Calculated properties

| Crystal | Space group | System | Theory | Result |
|---|---|---|---|---|
| Ag2HfSiO5 | Cmcm | - | DFT (r2SCAN) | theoretical density 7.21 g/cc; energy above the convex hull of competing phases 75 meV atom⁻¹; E<sub>coh</sub> 5.72 eV atom⁻¹ |
| Mn<sub>4</sub>Al<sub>3</sub>Si<sub>5</sub> | #99 | (201) surface | DFT (r2SCAN) | surface formation energy 1.3 J/m2 |